Calculated properties

interfacial Cr in the Rh(111)/Al2O3(0001) coincidence interface (alpha polymorph of Al2O3, Al-terminated), areal solute density 1/0.75 nm⁻², commensurate 3:1 surface cells, θ = 30°, ε(Al2O3) = -2.2%, -2.2% by r2SCAN (remark: not checked against measurements; an idealized interface, with no sites tried inside the Al2O3; the cell's two interfaces act on each other across the thin layer; the host has moments that may be an artifact) → minimum segregation energy over all sites, relative to a substitutional site in bulk Rh (negative if bound) -0.28 eV
wurtzite AlN [P63mc], C on N's site next to a vacancy of N, charge 0, Cs symmetry, atom: the defect's C, with 4 Al as neighbours by RPBE at r2SCAN's lattice → Einstein wavenumber ν̃_E in the stiffest direction with the remaining atoms held fixed 795 cm-1
α-quartz SiO2(0001) carrying 9.7 F per nm², etch step (*O)2SiF2 + Cl(g) → (*O)SiClF2 + *O• (Cl• breaking the Si-O back bond, from the Si side), surface area of 1.44 nm² per cell by HSE06-D3(BJ)//r2SCAN+rVV10 with a CCSD(T) cluster correction (remark: not checked against measurements; without the halogen atom's spin-orbit coupling) → energy of adsorption before the reaction step (negative if bound) -0.14 eV, ΔE from the separated reactants to the product 1.47 eV
hydroxylated m-HfO2(-111) with 2.3 terminal and 2.3 bridging OH per nm², reaction O-H* + AlMeCl2 → O-AlCl2* + CH4 (first ligand exchange), in-plane supercell area of 1.31 nm² by transition-state theory on RPBE//r2SCAN+rVV10 (remark: r2SCAN+rVV10 missed its lab check on barriers; a barrierless path may exist) → base-10 log of the elementary-step rate constant, in s⁻¹, from the adsorbed initial state at 100 °C 3.1, base-10 log of the elementary-step rate constant, in s⁻¹, from the adsorbed initial state at 200 °C 5.1, base-10 log of the elementary-step rate constant, in s⁻¹, from the adsorbed initial state at 300 °C 6.4, base-10 log of the elementary-step rate constant, in s⁻¹, from the adsorbed initial state at 400 °C 7.3
4H-SiC [P63mc], Sc on Si's site next to vanadium (V, which isn't a vacancy) on Si's site, in its lowest form at each charge by DD-r2SCAN (remark: not checked against measurements) → lowest eigenvalue of the elastic dipole tensor in charge state 0 (positive for lattice expansion) 10.5 eV, intermediate eigenvalue of the elastic dipole tensor in charge state 0 (positive for lattice expansion) 19.2 eV, largest principal value of the elastic dipole tensor in charge state 0 (positive for lattice expansion) 20.9 eV
dimerized Si(100) (2×1) fully covered by NH2/H pairs, one per dimer, with the NH2 groups in line along one side of the row, O atom (in CO2; bonded to C) of reacted CO2 (inserted into a surface Si-Si bond), 0.85 nm⁻² coverage by r2SCAN ΔSCF on r2SCAN+rVV10 geometries (remark: other products may be lower; less sure, as electrons probably drifted into a level that the hole pulls down) → O 1s core-level binding energy (CLBE, from the surface's pre-adsorption vacuum level, aligned to one measured peak) 535.26 eV
diamond-cubic Ge [Fd-3m], interstitial Fe, at the measured lattice, charge +1, spin 3/2, about C3v symmetry, nucleus: Ge with 4 Ge at 2.43 to 2.49 Å and 1 Fe at 2.57 Å, 2.57 Å from the atom with the most spin by HSE06 (remark: the isotropic part lacks core polarization) → smallest-magnitude principal value of the ⁷³Ge hyperfine tensor 0.54 MHz, principal HFCC A(⁷³Ge), intermediate in magnitude 0.54 MHz, ⁷³Ge principal hyperfine coupling constant (largest in magnitude) 1.82 MHz
a-In-Ga-O (cation ratio In:Ga = 1:1), O atom (bonded to 3 In and 1 Ga; 3.62 Å from the defect) at interstitial H (charge +1; as a hydroxyl; nearest metals In at 2.7 Å, In at 2.7 Å, In at 2.8 Å, Ga at 3.0 Å and Ga at 3.4 Å) by HSE06 on r2SCAN geometries (remark: such values missed their lab check; a learned potential made the glass) → electric quadrupole coupling constant C_Q of the O-17 nucleus -2.68 MHz
clean Co(0001), band of the bend of CH bonded to two C and Co (mixed with the bend of CH bonded to two C; the highest in wavenumber of 3 such; 2 modes per cell) at the reacting site after the step aniline → NHPh* + H* (aniline dissociates at a bond to H), in-plane cell area of 0.8 nm² by r2SCAN+rVV10 (remark: such values missed their lab check in r2SCAN+rVV10; the product may have lower forms) → ω_harm (intensity-weighted mean) 1399 cm-1, harmonic frequency with H replaced by D 1266 cm-1
the reaction SiH2I2* → SiH2I* + I* on Si-terminated PtSi(011) (axes b < a < c) precovered with 15.8 Si per nm², 1.58 nm² cell by RPBE//rev-vdW-DF2 (remark: the search may have missed a lower arrangement of the layer) → E_a,app (from the gas-phase reactant) 0.61 eV
hexagonal TaN (tantalum nitride) [P-62m], Ti dopant on a Ta site (TiTa), energetically preferred site among the inequivalent ones by optB86b-vdW on r2SCAN geometries (remark: not checked against measurements; may not be converged with the cell's size) → Ti impurity formation energy, referenced to bulk Ti and bulk Ta -1.42 eV
SrTiO3 in the cubic Pm-3m structure with 2.08% of the O atoms replaced by H (1.0×10²¹ cm⁻³), periodic dopants in charge state q = 0, undoped lattice parameters from r2SCAN, w/o SOC by LAK on r2SCAN geometries (remark: the same calculation in HSE06 missed its lab check) → E_F − E_V 2.788 eV, electron conductivity effective mass 0.809 m_e, ħω_p 1.34 eV
O vacancy close to the In0.5Ga0.5As(110)/Al2O3 interface, 4.2 Å into the amorphous Al2O3 from interface 2, the lower (110) face of In0.5Ga0.5As against Al2O3, at a site bonded to 3 Al, Fermi level at the VBM of In0.5Ga0.5As, against O2 molecules by HSE06 (remark: one site in one model; not checked against measurements) → formation energy for a defect charge of +1 6.05 eV, formation energy for a defect charge of 0 6.47 eV
amorphous Si:H at 10 at.% H concentration (cell composition H12Si108), reaction Si-Si + HBr → Si-Br + H-Si of one molecule with one Si-Si bond, at one 2.33 Å bond selected for its low-energy transition state, attacked Si coordinated to 4 Si, leaving Si to 4 Si at 89°, 111° and 134° to that bond by transition-state theory on r2SCAN+rVV10 (remark: not checked against measurements; a learned potential made the glass; other bonds change too; may be several orders of magnitude too high; the attacked bond doesn't fully break; no tunnelling or back reaction) → common logarithm of the rate constant in s⁻¹ at T = 25 °C, given a molecule neighboring the bond 7.7
HCOOH* dissociation to HCOO* + H* on PF3/Ir(111) with 2.9 PF3 species/nm², in-plane cell area 1.03 nm² by rev-vdW-DF2 (remark: this method missed its lab check on clean surfaces' barriers) → activation energy from the adsorbed reactant 0.40 eV, activation barrier for the back reaction starting from separately adsorbed products 0.95 eV, E_TS(covered) − E_TS(clean), both relative to the gas phase -0.01 eV
the gas-phase reaction Mo(CO)5 + Si(OH)(CH3)(OSiH3)2 → MoH(OSi(CH3)(OSiH3)2)(CO)5, second reactant: a molecular model of a silanol beside a methyl; surface modeled: a low-k organosilicate by ωB97X-D3(BJ) (remark: the path may end in a higher isomer of the product) → reaction zero-point energy change ΔE_ZPE -4.4 kJ/mol